Calculations on a C atom (bonded to H and 2 C; one of 4 alike) of intact adsorbed MgCp2 on clean (-111) face of HfO<sub>2</sub> in the monoclinic phase (adsorbed at an areal density of 0.76/nm²) with HSE06 ΔSCF on r2SCAN+rVV10 geometries (remark: its lab check passed, but had no case like this; partly dissociated, with a bond stretched by over 18%) yield a C 1s BE (vs. E<sub>vac</sub> of the adsorbate-free surface, one-point calibration to experiment) of 289.23 eV.